First-principles data

When sulfur substituting for copper at the (211) twin boundary in θ-CuAl₂ (Cu substitutional site, 0.7 Å off the boundary plane, 1 solute/0.74 nm²) is calculated with r2SCAN meta-GGA (remark: not checked against measurements), the segregation energy from its most stable form, off the lattice sites beside an empty Cu site, in bulk CuAl2 (negative if bound) is -0.21 eV.